isolated slab with 4 metal-atom layers built from bulk P21/c ZrO2 in the (110) orientation, bare surfaces | one-shot HSE06 on r2SCAN+rVV10 orbitals and geometries (remark: not checked against measurements) | surface formation energy (mean of both faces): 1.31 J m⁻² | energy difference E − Em (m: bulk monoclinic P21/c phase): 787.0 meV per cation